Computed values

DFT-PBE predicts that In3AlO6 (R3) has a lattice constant a of 5.381 Å and a lattice constant c of 14.23 Å.